Compound	Symmetry	Functional	Result	expt.
hexagonal Na₂OsO₄	P6̄2m	DFT (r2SCAN)	mean atomic volume 11.7 Å^3/atom	-
orthorhombic K₂NaMnP₂	Ibam	DFT-PBE	theoretical density 2.40 g/cm3; energy above the convex hull of competing phases 34 meV atom⁻¹; cohesive energy (E_coh) 2.66 eV per atom; density of states at the Fermi energy 0.54 per eV per atom	-
tetragonal K₃FeO₄ (potassium ferrate(V))	I4̄2m	DFT-PBE	maximum magnetic moment on an individual atom 1.94 μ_B; μ_0M 0.00 T; energy gain of the FM state over the most stable alternative spin configuration -1 meV per magnetic atom	-
monoclinic La₂CoCrO₆	P2₁/c	DFT (r2SCAN)	mean atomic volume 11.4 Å^3/atom	-
monoclinic Mn(NH₃)₂Cl₂	C2/m	r2SCAN+rVV10	computed band gap 3.07 eV	-
MnFeCo2P2	Pmn21	DFT-PBE	theoretical density 7.26 g/cm3; energy above the convex hull of competing phases 3 meV atom⁻¹; cohesive energy (E_coh) 4.90 eV per atom; density of states at the Fermi energy 0.26 per eV per atom	-
rhombohedral Li₄SrAs₂	R3̄m	hybrid DFT (HSE06)	computed band gap 1.48 eV	-
CuBS2	P-4m2	r2SCANh	total magnetic moment per atom 0.00 μ_B/atom	-
tetragonal PbSiN₂	I4̄2d	DFT (r2SCAN)	mean atomic volume 13.6 Å^3/atom	-
Pd3Pt2Sb2	Ibam	DFT (r2SCAN)	theoretical density 13.16 g/cm3; energy above the convex hull of competing phases 27 meV atom⁻¹; cohesive energy (E_coh) 4.48 eV per atom; density of states at the Fermi energy 0.36 per eV per atom	-
cubic YPd₃Be	Pm3̄m	DFT (r2SCAN)	theoretical density 8.51 g/cm3; cohesive energy (E_coh) 4.73 eV per atom; density of states at the Fermi energy 0.646 per eV per atom	-
hexagonal Y₂Co₁₇	P6₃/mmc	DFT (r2SCAN)	total magnetic moment per atom 1.50 μ_B/atom	saturation moment per atom 1.47 μB (Th2Ni17 type, 4.2 K)